DFT results

| Compound | Space group | System | Functional | ε(0/+1) − Ev [eV] | Donor ionization energy (0/+1) [eV] |
|---|---|---|---|---|---|
| Sc2S3 | P-1 | Hf on Sc's site, site 2i at 0.33 0.84 0.48 | r²SCAN with HSE06 band edges | 2.19 | 0.04 |